Simulation summary

V_O+F near the 4H-SiC(0001)/Al2O3 interface, in a-Al2O3 0.8 Å from interface 1, the Si-face 4H-SiC(0001)/a-Al2O3 interface / TASK (remark: one site in one model; one charge is only metastable; the glass itself may hold the carrier; includes a wider rearrangement of the stack; the same calculation in HSE06 missed its lab check) / Fermi level above the 4H-SiC VBM at which charge states +1 and 0 have equal formation energy: 3.74 eV
O on C's site near the interface of nitrided SiO2 on the polar faces of 4H-SiC, 6.8 Å deep on the 4H-SiC side of interface 1, nitrided SiO2/Si-face 4H-SiC(0001) / HISS (remark: one site in one model; the same calculation in HSE06 missed its lab check) / Fermi level above the 4H-SiC VBM at which charge states +2 and +1 have equal formation energy: 2.30 eV / Fermi level above the 4H-SiC VBM at which charge states +1 and 0 have equal formation energy: 2.66 eV